First-principles data

WC predicts that Ti2MoPtSi4 in Pm has a density of states within about 0.2 eV of the Fermi level of 0.662 states/eV per atom. rigid-ion Morse (force field) predicts that cubic CaSnO3 (remark: without LO-TO splitting) has a highest zone-center phonon of 780 cm-1.